Calculated properties

| Crystal | Space group | Case | Method | Remark | Result |
|---|---|---|---|---|---|
| Pb$_2$ZrTiO$_6$ | No. 160 | W substituting for Ti | r2SCAN with HSE06 band edges | - | number of unpaired electrons (q = +2) 0.00; number of unpaired electrons (q = +1) 1; number of unpaired electrons (q = 0) 2; number of unpaired electrons (q = -1) 3 |
| CsCl-type LaCd | Pm-3m | (110) surface, ending in LaCd over LaCd | r²SCAN | - | surface energy σ 0.80 J/m^2 |
| Rh2O3(II)-type Al$_2$O$_3$ | - | excess electron self-trapped as a small polaron | r²SCAN | no self-trapped carrier was found | trapping energy 0.00 eV |
| 4H-SiC | No. 186 | Ga–Sc complex (Ga$_{Si}$–Sc$_{Si}$) | HSE06 | - | E$_{bind}$ for Ga$_{Si}^{0}$ + Sc$_{Si}^{0}$ -> (Ga$_{Si}$–Sc$_{Si}$)$^{0}$ (positive if bound) 0.37 eV; E$_{bind}$ for Ga$_{Si}^{1-}$ + Sc$_{Si}^{0}$ -> (Ga$_{Si}$–Sc$_{Si}$)$^{1-}$ (positive if bound) 0.26 eV; E$_{bind}$ for Ga$_{Si}^{1-}$ + Sc$_{Si}^{1-}$ -> (Ga$_{Si}$–Sc$_{Si}$)$^{2-}$ (positive if bound) -0.48 eV |
| NbS2Cl2 | C2/m | (110) surface, ending in Cl over S | r2SCAN+rVV10 | - | isotropic surface stress f (tensile positive) 0.0 N/m |
| Ba$_2$Bi$_2$O$_5$ | No. 14 | Ba vacancy diffusion, ion charge: 2, path: the easiest | r2SCAN on a learned potential's paths | - | diffusion energy barrier 1.10 eV |
| PtS | No. 84 | (101)-oriented surface, outermost layer Pt, subsurface 2 S, from the bulk band edges | r²SCAN | - | IP 5.51 eV |
| scheelite-type KTcO$_4$ | - | (101)-oriented surface, outermost layer O, subsurface O, Tc and O | r²SCAN | - | surface energy σ 0.28 J/m^2 |
| C | No. 227 | S–C complex (S$_{C}$–C$_{i}$) | r²SCAN | - | double donor level (2+/1+) above E$_v$ -0.06 eV |
| B2CS | I-42d | S vacancy | r2SCAN with HSE06 band edges | further charges may be stable | zero-phonon transition energy for electron capture by the q = +1 defect 1.34 eV; d$_{FC}$ (electron capture, initial charge state +1) 0.22 eV; average phonon energy ⟨ħω⟩ for electron trapping at a defect of charge +1 74 meV; Huang–Rhys factor S (lower bound, electron capture, q = +1) 3.0; configuration-coordinate crossing-point barrier for electron capture by the +1 charge state 1.40 eV; peak emission energy E$_{em}$ for electron capture at charge +1 (if radiative) 1.11 eV |
| tetragonal DyNbO$_4$ | - | O vacancy | r2SCAN with HSE06 band edges | further charges may be stable | emission FWHM at room temperature for hole capture in charge state +1 0.67 eV |
| Y$_3$WB$_7$ | No. 63 | neutral B vacancy, site 4c at 0 0.46 0.25, B-rich | r²SCAN | - | unrelaxed E$_{form}$ 2.93 eV |
| zinc-blende GaAs | No. 216 | B–O complex (B$_{Ga}$–O$_{As}$) | HSE06 | B_Ga–O_As(-3) has rearranged away from the named sites | metastable triple acceptor level (2-/3-) above E$_v$ 1.04 eV; metastable triple acceptor level (2-/3-) below E$_c$ 0.31 eV |
| Na2TeO3 | P21/c | (100) surface, ending in O over Na2TeO | r²SCAN | - | calculated surface electronic gap 3.69 eV |
| Ba$_4$Zr$_3$O$_{10}$ | No. 139 | O vacancy, site 4e at 0 0 0.07 | DD-RSH-CAM | further charges may be stable | double donor level (2+/1+) above E$_v$ 4.22 eV; double donor level (2+/1+) below E$_c$ 1.68 eV; donor level (1+/0) above E$_v$ 5.01 eV; donor level (1+/0) below E$_c$ 0.89 eV |
| Ca$_2$MgO$_3$ | No. 164 | (10-11)-oriented surface, outermost layer half a plane of Ca, subsurface O and Ca, from the bulk band edges | HSE06 | - | electron affinity (EA) -1.29 eV |
| zircon-type HfSiO$_4$ | - | Y substituting for Hf | HSE06 | shallow levels aren't counted | max. stable charge state 0 e; minimum stable charge -1 e |
| MgSO4 | Pnma | interstitial Li, in the growth that favours it most | r2SCAN with HSE06 band edges | further charges may be stable | formation energy with the Fermi level at midgap 0.96 eV |
| chalcopyrite GaAlAs$_2$ | - | Mg substituting for Al, in the growth that favours it most | r2SCAN with HSE06 band edges | further charges may be stable | formation energy with the Fermi level at midgap 0.24 eV |
| BaY2O4 | Pnma | Ba on Y's site, site 4c at 0.07 0.25 0.39 | HSE06 | further charges may be stable | zero-phonon transition energy for electron capture by the q = 0 defect 4.07 eV; d$_{FC}$ (electron capture, initial charge state 0) 0.89 eV; average phonon energy ⟨ħω⟩ for electron trapping at a defect of charge 0 49 meV; Huang–Rhys factor S (lower bound, electron capture, q = 0) 18.4; configuration-coordinate crossing-point barrier for electron capture by the 0 charge state 2.82 eV; peak emission energy E$_{em}$ for electron capture at charge 0 (if radiative) 3.17 eV |
| rock-salt MgS | No. 225 | Cu substituting for Mg | r2SCAN with HSE06 band edges | - | emission FWHM at room temperature for electron capture in charge state 0 0.45 eV |
| K$_2$LiInAs$_2$ | No. 64 | In antisite on the Li site | HSE06 | further charges may be stable | double donor level (2+/1+) above E$_v$ 1.26 eV; double donor level (2+/1+) below E$_c$ 0.16 eV; donor level (1+/0) above E$_v$ 1.39 eV; donor level (1+/0) below E$_c$ 0.02 eV |
| monoclinic Li$_3$BN$_2$ | - | Si substituting for B, in the growth that favours it most | r2SCAN with HSE06 band edges | - | formation energy with the Fermi level at midgap 2.60 eV |
| Ti9Se2 | Pbam | Se and Ti on each other's sites, charge: 0 | r²SCAN | - | E$_f$ (close antisite pair) 1.81 eV |